DFT results

Calculations on SrGeSe2 (P21/c) with r²SCAN+rVV10 yield a magnetization M of 0.0 μ_B/atom.
With DFT (r2SCAN), we obtain for tetragonal Hf2Ta5Ag (P4/mmm, no. 123) a magnetization M of 0.0 μ_B/atom.
Calculations on ThRh2Si2 (I4/mmm) with rev-vdW-DF2 yield a magnetization M of 0.0 μ_B/atom.
With DFT (PBEsol), we obtain for cubic Nb3Re (Fm-3m, no. 225) a magnetization M of 0.0 μ_B/atom.
With DFT (r2SCAN), we obtain for tetragonal Cu2PdWSe4 (P-42m, no. 111) a magnetization M of 0.0 μ_B/atom.
Calculations on monoclinic KLiBe5F12 (P21, no. 4) with r²SCAN+rVV10 yield a magnetization M of 0.0 μ_B/atom.
Calculations on Ti2C (R-3m) with r²SCAN+rVV10 yield a magnetization M of 0.0 μ_B/atom.
With DFT (r2SCAN), we obtain for trigonal Ba3Nb6Si4O26 (P31m, no. 157) a magnetization M of 0.0 μ_B/atom.
With hybrid DFT (HSE06), we obtain for triclinic LiHgB3O6 (P-1, no. 2) a magnetization M of 0.0 μ_B/atom.
Calculations on orthorhombic Li5Tl2Pb4 (Immm, no. 71) with r²SCAN+rVV10 yield a magnetization M of 0.0 μ_B/atom.
Calculations on NaSr3N (P63/mmc) with r²SCAN+rVV10 yield a magnetization M of 0.0 μ_B/atom.
Calculations on rhombohedral PbHgSnTe3 (R3m, no. 160) with r²SCAN+rVV10 yield a magnetization M of 0.0 μ_B/atom.
With DFT (r2SCAN), we obtain for hexagonal LaPt2Au3 (P6/mmm, no. 191) a magnetization M of 0.0 μ_B/atom.
Calculations on cubic SrPd3H (Pm-3m, no. 221) with DFT (r2SCAN) yield a magnetization M of 0.0 μ_B/atom.
Calculations on tetragonal Na6BiTeF (I4mm, no. 107) with DFT (r2SCAN) yield a magnetization M of 0.0 μ_B/atom.
With DFT (r2SCAN), we obtain for KPd2O3 (R-3m) a magnetization M of 0.0 μ_B/atom.